DFT results

Rb<sub>2</sub>K<sub>2</sub>SrCa<sub>3</sub>Sb<sub>4</sub> (space group Fmm2); DFT-HSE06; calculated band gap 2.02 eV
InTaO4 (space group Cmmm), +4.5% shear strain between [010] and [100]; HISS; calculated band gap 5.00 eV